Task: estimate the RPA@r²SCAN result for Co$_4$LiZnGe$_2$ (P4/mmm).
Answer: energy relative to the composition-weighted average of Co$_2$ZnGe and Co$_2$LiGe in their P4/mmm forms -28.96 meV/atom